Within PBEsol, the neutral Zn_Cr defect in orthorhombic ScZnCrO4 (Imma) (28-atom supercell) (remark: doubtful: the moment doesn't fit the electron count, so bands are partly filled on this k-mesh) is found to have a total spin magnetic moment of the cell of 2.653 μB and a largest single-site spin moment (m_max) of 2.279 μB. V substituting for Ge (site 2 of 2) in SnGe3O8 (C2/m) (1 in 9) was studied in EV93, where its total spin magnetic moment of the cell equals 0.995 μB and its largest single-site spin moment (m_max) equals 0.989 μB. Within TASK, the Hg_B defect in rhombohedral BaB2VO6 (R-3) (1-in-8 replacement) is found to have a total spin magnetic moment of the cell of 3 μB and a largest single-site spin moment (m_max) of 1.140 μB. Within r²SCAN+D3(BJ), the N_O defect in tetragonal MoOCl4 (I4) (1-in-4 replacement) is found to have a total spin magnetic moment of the cell of 1 μB and a largest single-site spin moment (m_max) of 0.229 μB. The Se_C defect in tetragonal MgC2 (P42/mnm) (1-in-32 replacement) was studied in PBEsol, where its total spin magnetic moment of the cell equals 2 μB and its largest single-site spin moment (m_max) equals 0.616 μB. Within vdW-DF-cx+U, Cr substituting for Pt in PtN2 (Pa-3) (1 in 8) (remark: doubtful: the moment doesn't fit the electron count, so bands are partly filled on this k-mesh) is found to have a total spin magnetic moment of the cell of 3.176 μB and a largest single-site spin moment (m_max) of 3.041 μB. A neutral Li interstitial in Y6UO12 (R-3) (38-atom cell) was studied in LDA+U, where its total spin magnetic moment of the cell equals 1 μB and its largest single-site spin moment (m_max) equals 0.446 μB. The Sc_Zr defect in trigonal Ba3Zr2PbO9 (P-3m1) (1-in-6 replacement) was studied in PBEsol, where its total spin magnetic moment of the cell equals 0.996 μB and its largest single-site spin moment (m_max) equals 0.065 μB. Ge substituting for Nb in rhombohedral KNbO3 (R3m) (1 in 7) was studied in PBEsol (remark: doubtful), where its total spin magnetic moment of the cell equals 0.180 μB and its largest single-site spin moment (m_max) equals 0.009 μB. The P_O defect (3-fold site) in β-AgGaO2 (1-in-16 replacement) was studied in PBEsol, where its total spin magnetic moment of the cell equals 0.907 μB and its largest single-site spin moment (m_max) equals 0.164 μB. The Bi_Ca defect in a sheet of CaMgSbI (1-in-8 replacement) was studied in HSE06 (remark: doubtful), where its total spin magnetic moment of the cell equals 0.500 μB and its largest single-site spin moment (m_max) equals 0.188 μB. Within PBEsol, Cu substituting for Co (next to 6 Co, 2 Ge and 3 Si) in Co7Ge3Si (P3m1) (1 in 21) (remark: doubtful) is found to have a total spin magnetic moment of the cell of 7.619 μB. Within PBEsol, the Au_Zn defect in orthorhombic ordered Cd0.75Zn0.25O (Pmn21) (1-in-4 replacement) is found to have a total spin magnetic moment of the cell of 0.926 μB and a largest single-site spin moment (m_max) of 0.225 μB. Within PBEsol, vanadium substituting for Ta in tetragonal TaTe4 (P4/mcc) (1-in-8 replacement) (remark: doubtful: the moment doesn't fit the electron count, so bands are partly filled on this k-mesh) is found to have a total spin magnetic moment of the cell of 1.418 μB and a largest single-site spin moment (m_max) of 1.180 μB. Within r²SCAN+D3(BJ), the Hf_Ta defect in hexagonal Ta2Nb4VN7 (P-6m2) (with 16.7% hafnium) (remark: doubtful) is found to have a total spin magnetic moment of the cell of 0.200 μB and a largest single-site spin moment (m_max) of 0.024 μB. The Br_S defect (site 5 of 7) in trigonal ordered ZrSnS3.5Se0.5 (P3m1) (with 3.57% bromine) was studied in r²SCAN+D3(BJ) (remark: doubtful), where its total spin magnetic moment of the cell equals 0.272 μB and its largest single-site spin moment (m_max) equals 0.037 μB.